Relaxed structures from a DFT study of interstitial H near the interface of SiO2 on the polar faces of Al0.25Ga0.75N

They can include metastable forms and reference structures, such as a clean host or a free molecule. Learned potentials proposed many of the starting structures, and made any amorphous part.

A periodic cell (Al40Ga118H13N150O146Si66, charge +1), relaxed in HSE06:
533
Lattice="11.0371 11.4701 0 -11.9201 11.4701 0 0.8757 -0.6175 24.9292" pbc="T T T"
N 1.853 20.306 0.449
N -2.988 7.177 0.495
N 2.302 8.838 0.463
N -3.43 18.652 0.496
N -6.863 11.06 0.591
N 4.619 11.062 0.611
N -2.081 4.156 0.699
N 3.291 5.715 0.729
N 0.159 6.444 0.716
N -6.061 7.928 0.692
N 5.419 7.931 0.703
N -2.525 15.628 0.688
N 2.848 17.184 0.728
N -0.286 17.915 0.71
N -5.687 16.363 0.751
N 5.795 16.36 0.759
N -1.115 1.135 0.944
N 1.028 3.392 0.861
N -0.724 9.561 0.852
N -3.704 10.318 0.851
N 7.777 10.318 0.86
N -10.046 11.881 0.874
N 1.439 11.885 0.884
N -1.554 12.606 0.94
N -4.706 13.374 0.871
N 6.776 13.372 0.891
N 0.589 14.863 0.86
N -1.171 21.034 0.852
N -7.796 14.164 0.959
N 3.689 14.162 0.974
Ga -1.189 7.71 1.233
Ga -7.391 9.297 1.212
Ga 4.092 9.298 1.228
Ga -3.899 16.879 1.248
Ga -1.632 19.183 1.233
Ga -0.329 4.698 1.345
Ga -3.454 5.407 1.256
Ga 1.919 7.032 1.272
Ga -4.266 8.509 1.304
Ga 7.215 8.51 1.316
Al -10.431 10.062 1.28
Al 1.051 10.064 1.286
Ga -5.136 11.554 1.347
Ga -8.182 12.317 1.311
Ga 3.3 12.316 1.331
Ga -0.773 16.168 1.336
Ga 1.474 18.502 1.265
Ga -2.473 2.393 1.418
Ga 2.78 3.973 1.431
Al 5.014 6.172 1.382
Al -1.999 10.854 1.428
Al 9.481 10.855 1.444
Ga 6.348 11.552 1.367
Ga -2.919 13.864 1.401
Ga 2.342 15.442 1.432
Al 4.573 17.641 1.379
Al 0.586 1.653 1.464
Al 0.145 13.124 1.463
Ga -6.021 14.641 1.501
Ga 5.463 14.64 1.516
N -3.453 5.448 3.247
N -1.213 7.718 3.212
N -7.381 9.228 3.216
N 4.101 9.231 3.234
N 1.096 9.984 3.209
N -3.896 16.924 3.24
N -1.655 19.193 3.213
N 0.653 21.454 3.2
N 0.617 1.646 3.328
N -0.318 4.691 3.292
N 4.997 6.223 3.284
N 1.965 7.015 3.261
N -4.329 8.483 3.252
N 7.151 8.487 3.267
N -2.046 10.793 3.302
N 9.435 10.797 3.319
N -5.159 11.561 3.297
N 6.324 11.559 3.321
N -8.204 12.328 3.286
N 3.279 12.325 3.307
N 0.178 13.115 3.328
N -2.961 13.88 3.344
N -0.761 16.164 3.282
N 4.557 17.688 3.281
N 1.522 18.484 3.254
N 2.798 4.002 3.366
N 8.522 13.876 3.363
N -6.023 14.68 3.413
N 5.459 14.675 3.431
N 2.36 15.468 3.368
Ga -0.709 9.5 3.845
Ga 1.022 3.439 3.947
Ga -2.095 4.21 3.927
Al 3.254 5.752 3.91
Ga 0.158 6.481 3.871
Ga -2.976 7.222 3.883
Al -6.065 7.991 3.854
Al 5.415 7.99 3.87
Al 2.379 8.758 3.883
Ga -3.833 10.275 3.898
Ga 7.654 10.274 3.921
Ga -6.917 11.023 3.908
Ga 4.567 11.02 3.931
Ga -9.978 11.8 3.871
Ga 1.5 11.798 3.877
Ga -1.614 12.595 3.905
Ga 9.874 12.597 3.931
Ga -7.809 14.128 3.942
Ga 0.578 14.914 3.933
Ga -2.541 15.683 3.912
Al -5.611 16.449 3.917
Al 5.87 16.447 3.922
Al 2.811 17.223 3.902
Ga -0.286 17.955 3.865
Ga -3.414 18.693 3.889
Al 1.935 20.23 3.874
Ga -1.144 20.972 3.855
Ga -4.725 13.346 3.957
Ga 6.761 13.343 3.98
Ga 3.672 14.127 3.955
N 3.224 5.76 5.816
N 0.178 6.451 5.849
N -2.972 7.245 5.836
N -6.076 8.029 5.767
N 5.404 8.031 5.787
N 2.399 8.738 5.814
N -0.724 9.509 5.795
N -9.994 11.814 5.819
N 1.484 11.811 5.836
N -1.627 12.585 5.839
N -5.609 16.448 5.814
N 5.871 16.443 5.823
N 2.779 17.228 5.806
N -0.267 17.926 5.843
N -3.406 18.717 5.843
N 1.953 20.211 5.802
N -1.153 20.984 5.805
N 0.984 3.446 5.88
N -2.049 4.211 5.878
N -3.877 10.31 5.856
N 7.615 10.309 5.885
N -6.897 11.013 5.874
N 4.588 11.014 5.91
N 9.865 12.587 5.87
N -4.749 13.313 5.892
N 6.737 13.309 5.923
N -7.82 14.124 5.884
N 3.661 14.12 5.905
N 0.541 14.924 5.864
N -2.493 15.688 5.86
Al -0.307 4.696 6.45
Al 1.918 6.982 6.419
Ga -1.192 7.736 6.434
Al -7.347 9.26 6.432
Ga 1.036 10.016 6.421
Ga -2.071 10.784 6.412
Ga 9.43 10.782 6.439
Ga 0.141 13.106 6.426
Ga -2.961 13.873 6.432
Ga 2.322 15.437 6.442
Al -0.754 16.172 6.434
Al 1.474 18.457 6.406
Ga -1.627 19.216 6.445
Ga 0.607 21.505 6.439
Ga 0.606 1.625 6.466
Ga 2.77 3.962 6.451
Ga -3.407 5.466 6.503
Ga 5.001 6.25 6.501
Ga -4.318 8.509 6.476
Ga 7.167 8.501 6.49
Al 4.134 9.256 6.458
Al -5.173 11.562 6.465
Al 6.32 11.555 6.495
Ga -8.234 12.316 6.469
Ga 3.246 12.314 6.482
Ga 8.528 13.868 6.467
Ga -6.039 14.662 6.479
Ga 5.447 14.66 6.493
Ga -3.854 16.934 6.504
Ga 4.555 17.726 6.482
N -0.312 4.667 8.337
N 1.919 6.967 8.329
N -7.309 9.239 8.347
N -2.075 10.771 8.348
N -0.757 16.14 8.32
N 1.478 18.435 8.313
N 0.634 1.58 8.414
N 2.797 3.928 8.389
N -1.226 7.755 8.379
N -4.36 8.481 8.443
N 4.17 9.241 8.387
N 1.028 10.065 8.389
N 9.442 10.765 8.377
N -5.182 11.585 8.362
N 6.324 11.565 8.409
N -8.264 12.363 8.428
N 0.154 13.067 8.365
N 8.511 13.849 8.396
N -2.975 13.861 8.351
N -6.074 14.706 8.436
N 2.347 15.398 8.384
N -1.654 19.242 8.394
N 0.621 21.566 8.405
N -3.451 5.444 8.457
N 5.048 6.254 8.502
N 7.128 8.471 8.458
N 3.202 12.358 8.477
N 5.411 14.702 8.464
N -3.901 16.91 8.456
N 4.6 17.727 8.478
Ga 0.103 6.464 8.926
Ga 2.37 8.761 8.909
Al 1.422 11.826 8.919
Ga -1.658 12.574 8.933
Al -7.819 14.154 8.934
Al 3.656 14.177 8.924
Ga -0.335 17.933 8.912
Ga 1.936 20.236 8.892
Ga 1.022 3.394 9.024
Ga -2.078 4.164 9.018
Ga 3.266 5.689 9.031
Ga -0.764 9.523 9.013
Ga -3.852 10.287 8.974
Ga 7.674 10.259 8.975
Ga -6.935 11.048 9.007
Ga 4.579 11.036 9.04
Al -9.978 11.841 9.031
Ga 9.857 12.569 8.968
Ga -4.737 13.385 9.007
Ga 6.749 13.363 9.049
Ga 0.563 14.867 9.006
Ga -2.524 15.632 8.997
Ga 2.82 17.164 9.014
Ga -2.984 7.239 9.084
Al -6.071 8.018 9.128
Al -5.613 16.424 9.132
Al 5.871 16.453 9.1
Ga -3.409 18.692 9.092
Ga -1.137 21.001 9.057
Al 5.422 8.008 9.161
N 0.138 6.496 10.85
N -1.686 12.583 10.835
N -7.851 14.203 10.774
N 3.61 14.202 10.798
N -0.287 17.947 10.832
N 1.929 20.154 10.826
N -2.064 4.098 10.935
N 2.338 8.715 10.868
N 7.874 10.111 10.886
N -3.825 10.294 10.891
N 1.366 11.83 10.856
N 9.837 12.583 10.876
N -2.497 15.556 10.908
N 0.981 3.316 10.969
N 3.19 5.74 11.019
N -2.964 7.243 11.024
N -0.744 9.558 11.009
N -6.97 11.03 11
N -9.946 11.857 10.988
N -4.694 13.387 10.958
N 6.754 13.442 11.006
N 0.528 14.773 10.957
N 2.751 17.193 11.008
N -3.361 18.652 11.031
N -6.148 8.097 11.123
N 4.428 11.091 11.051
Ga 3.102 12.435 11.14
N -5.617 16.404 11.099
N 5.862 16.487 11.065
Al 1.425 18.428 11.144
N -1.048 21.023 11.059
Al 1.856 6.964 11.178
N 5.351 8.1 11.156
H 7.209 10.73 11.317
Ga 1.052 10.026 11.383
Al 0.54 1.552 11.535
Ga -0.29 4.676 11.508
Ga -10.279 10.038 11.546
Ga -2.1 10.835 11.513
Ga -5.154 11.588 11.507
Ga -8.14 12.473 11.465
Al 0.015 13.021 11.5
Al -2.934 13.834 11.536
Ga 5.345 14.714 11.505
Ga -0.746 16.145 11.496
Ga 2.735 3.899 11.648
Al -7.541 9.339 11.644
Ga 9.536 10.815 11.557
Al 8.556 13.831 11.557
Ga -6.118 14.556 11.579
Ga -3.311 5.426 11.665
Ga -1.181 7.73 11.721
Ga 7.25 8.43 11.714
Ga -4.276 8.548 11.659
Al 3.935 9.351 11.724
Ga 2.252 15.385 11.658
Ga -3.759 16.841 11.666
Ga -1.574 19.183 11.724
Ga 4.962 6.222 11.803
Ga 4.506 17.739 11.789
Ga 5.77 12.141 12.001
O -6.827 13.484 13.04
O -8.78 9.685 13.102
O 6.514 11.02 13.109
O -0.222 12.402 13.11
O 4.926 13.513 13.063
O 0.209 0.978 13.152
H 2.794 3.779 13.17
O -0.083 5.143 13.241
H -0.953 7.864 13.235
O 2.884 9.655 13.188
O -2.604 13.602 13.222
H 2.352 15.241 13.175
O -0.525 16.638 13.222
H -1.355 19.315 13.239
O -4.993 11.384 13.272
O 8.789 13.545 13.252
O -2.763 5.285 13.379
O -3.947 8.912 13.423
O -3.204 16.683 13.378
O 7.688 8.763 13.472
O 4.989 6.09 13.627
O 4.557 17.529 13.61
O -2.405 11.04 13.692
O 9.112 11.005 13.673
Si -1.62 12.546 13.921
Si 9.84 12.548 13.944
Si 7.598 10.263 14.008
Si -3.986 10.399 14.017
Si -1.372 5.236 14.188
Si -1.81 16.704 14.181
Si -8.468 9.269 14.697
Si -6.688 13.743 14.654
Si 4.903 13.78 14.701
O 2.885 19.168 14.7
O 3.296 7.658 14.814
Si 3.115 9.244 14.768
O -5.532 14.9 14.801
O -7.116 10.09 14.937
O 6.038 14.928 14.86
Si 4.18 6.319 15.004
Si 3.749 17.82 14.976
O 4.512 9.975 15.069
O 3.401 14.182 15.117
O -1.296 3.972 15.192
O 3.05 5.171 15.224
O -1.321 6.531 15.192
O -8.169 14.134 15.174
O -1.657 15.471 15.207
O 2.615 16.674 15.224
O -1.822 18.02 15.161
O -1.241 12.918 15.442
O -0.855 1.442 15.475
O -4.554 10.449 15.54
O 7.049 10.479 15.512
O 5.311 12.454 15.496
O -6.245 12.493 15.56
O 1.18 3.199 15.662
O 0.806 14.649 15.675
Si 2.712 3.711 15.828
O -9.63 9.528 15.792
O 1.956 9.592 15.848
Si 2.327 15.195 15.812
Si -6.086 10.922 15.862
Si 5.516 10.902 15.903
O -4.133 17.036 15.913
Si -0.383 2.932 15.994
O -3.64 5.584 15.952
Si -0.774 14.395 15.984
Si -4.755 15.521 16.091
Si 6.777 15.553 16.162
O -6.362 6.531 16.333
Si -2.447 6.668 16.324
Si -2.95 18.129 16.296
O 5.117 6.491 16.352
O -2.764 8.26 16.535
O 8.648 8.254 16.544
O -0.502 9.67 16.655
O -3.703 14.464 16.71
O -1.019 21.141 16.686
O 7.769 14.457 16.804
Si 1.024 9.416 17.177
O -5.915 15.679 17.214
O 5.577 15.729 17.235
Si 0.519 20.862 17.16
O 2.969 3.789 17.397
Si -1.944 9.399 17.363
Si 9.46 9.382 17.397
O -6.547 10.577 17.361
O 5.122 10.65 17.427
O 2.63 15.248 17.374
O -1.223 14.486 17.548
O -0.785 3.049 17.568
O -2.835 10.729 17.629
Si 5.645 5.709 17.701
Si -5.826 5.765 17.698
O 8.574 10.715 17.711
O -2.411 17.647 17.743
O -1.936 6.187 17.781
O 1.126 7.958 17.929
O 0.631 19.41 17.917
Si -2.319 2.955 18.127
Si -2.779 14.413 18.052
O -10.015 10.537 18.21
O 1.471 10.561 18.253
O 6.969 6.243 18.521
O -4.496 6.285 18.52
O 4.428 5.604 18.744
Si 2.736 16.087 18.733
O 3.989 17.121 18.735
Si 3.15 4.605 18.757
O -1.536 8.93 18.861
Si -6.506 11.009 18.918
O -2.99 13.044 18.855
O 8.56 13.05 18.934
O 1.424 17.012 18.919
Si -3.432 17.223 18.928
O -2.044 20.356 18.882
O 1.867 5.561 18.99
Si -2.983 5.783 18.952
Si 5.023 11.067 18.985
Si -3.408 11.5 18.958
O -3.256 15.613 19.044
O -2.809 4.171 19.095
Si 8.083 11.52 19.057
O -7.395 12.353 19.13
O 4.085 12.386 19.129
O -4.979 11.396 19.181
Si 1.431 7.088 19.29
O 6.517 11.503 19.347
Si 0.967 18.526 19.262
Si -10.2 11.087 19.738
O 3.403 3.421 19.809
O -6.989 9.718 19.794
O 4.506 9.76 19.814
Si 1.285 11.117 19.776
O 2.98 14.92 19.808
O 2.127 1.164 19.948
O 2.664 7.836 20.016
O 1.696 12.666 19.976
O 2.197 19.271 19.994
Si -8.315 13.315 20.076
Si 3.175 13.345 20.088
Si 10.001 9.814 20.213
Si -1.475 9.854 20.199
O 11.23 10.846 20.161
O -0.242 10.886 20.209
O -2.519 6.508 20.309
O 0.152 6.916 20.296
O -2.775 10.788 20.269
O 8.718 10.767 20.342
O -2.959 17.934 20.293
O -0.297 18.319 20.279
Si -8.181 9.093 20.706
Si 3.317 9.129 20.73
O -9.301 10.252 20.783
O 2.194 10.286 20.817
Si -1.242 7.144 21.077
Si -1.685 18.567 21.067
O -1.392 8.734 21.339
O -1.797 20.159 21.342
O -7.579 13.362 21.508
O 3.924 13.384 21.512
O -6.129 11.222 22.101
O 5.343 11.226 22.122
O -7.836 8.65 22.236
O 3.662 8.674 22.257
O -1.35 6.477 22.584
Si -6.676 12.633 22.604
Si 4.809 12.645 22.617
O -1.805 17.922 22.582
O 5.361 4.211 23.231
O -5.331 8.635 23.173
O 6.158 8.643 23.189
O 4.92 15.67 23.24
O 0.006 4.283 23.306
O 1.58 7.314 23.259
O -0.436 15.744 23.296
O 1.121 18.78 23.252
O -1.275 1.926 23.395
O -2.691 4.118 23.403
O 2.764 4.707 23.354
O -4.073 6.257 23.403
O 7.406 6.264 23.41
O -5.49 13.417 23.385
O -1.716 13.388 23.392
O 6.002 13.418 23.398
O -3.14 15.571 23.391
O 2.321 16.173 23.353
O 1.546 0.875 23.521
Ga -5.457 10.373 23.53
Ga 6.021 10.379 23.55
O 1.108 12.344 23.525
Si 2.263 19.848 23.55
O 4.682 6.621 23.561
O -2.746 8.329 23.574
O 8.745 8.337 23.57
Si 2.719 8.383 23.563
O 10.335 10.354 23.648
O -3.714 10.905 23.583
O 7.762 10.912 23.603
O 4.241 18.081 23.553
Ga 1.203 5.575 23.688
Si -2.516 6.744 23.682
O -9.46 9.863 23.677
O 2.026 9.866 23.695
O -1.14 10.346 23.656
O -7.794 12.125 23.743
Ga -4.901 15.191 23.727
Ga 6.583 15.195 23.737
Ga 0.756 17.039 23.683
Si -2.958 18.222 23.683
Si -1.265 3.468 23.811
Si -5.324 7.233 23.845
O 3.684 12.146 23.752
Si -1.711 14.932 23.8
Ga -0.201 0.598 23.89
Si 4.212 5.084 23.855
Si 6.156 7.238 23.855
Ga -0.639 12.062 23.886
Si 3.769 16.548 23.855
Si -2.615 9.852 24.013
Si 8.864 9.858 24.02
Si -9.202 11.414 24.045
Si 2.283 11.418 24.054
H 1.931 2.755 24.766
H 0.101 9.042 24.762
H -3.871 12.728 24.776
H 7.611 12.724 24.796
H 1.494 14.223 24.766
H -0.353 20.52 24.762
H -6.826 13.586 24.876
H 4.663 13.578 24.891
